{"compound": "third transition state in the aqueous cleavage of the Si-O bond of Si(OH)F2-OH by water (helped by H3PO4)", "system": "3 further explicit waters, etchant at 1 mol/L, associative path; at this point: H transfer", "method": "B3LYP-D4/C-PCM", "Si-O distance (bond to the leaving group) [Å]": 1.702, "magnitude of the imaginary frequency [cm-1]": 474}
{"compound": "originally bare monoclinic ZrO2(-111) on which O has been replaced by 2 Cl at 0.8 per nm²", "system": "recoil ejection of Cl from the surface, 1.33 nm² slab at 0 K, Cl launched along the outward normal from 0.16 Å below the top atom, 2 bonds to substrate Zr", "method": "r2SCAN molecular dynamics", "remark": "not checked against measurements; it probably comes clear as an ion, and the cost of making it neutral is counted", "outward kinetic energy left to the Cl once it has escaped (estimated after a recoil of 6.208 eV) [eV]": 0.02}
{"compound": "AsH3 on clean Pd(111)", "system": "molecular adsorbate, areal density 0.95 nm⁻²", "method": "RPBE", "remark": "at best metastable, as a reacted form is lower in r2SCAN+rVV10", "shortest bond from adsorbate As to surface Pd [Å]": 2.63}
{"compound": "C", "space_group": "Fd-3m", "system": "substitutional oxygen, total spin moment of 1 μB in the +1 charge state and 0 μB in the 0 charge state", "method": "DD-r2SCAN", "remark": "the spin is unsure; may be a broken-symmetry spin state", "transition level above valence band (+1/0) [eV]": 2.07, "transition level below conduction band (+1/0) [eV]": 3.52}